SrZnTeO5 (C2/c) / r2SCANh / heat of formation -1.91 eV per atom
Ni6CuGa (P4/mmm), double counting: fixed, bands: pbesol, kelvin: 600 / PBEsol+DMFT at 600 K with a fixed double counting, paramagnetic / band gap of the paramagnetic state from DMFT 0.0 eV / correlation-induced mass enhancement calculated with DMFT 1.78 / electronic specific heat coefficient γ per formula unit from dynamical mean-field theory 58.3 mJ/(mol K²) / largest long-lived local moment along one axis in paramagnetic DMFT 0.24 Bohr magnetons / largest unscreened (instantaneous) local moment along one axis within DMFT 1.02 Bohr magnetons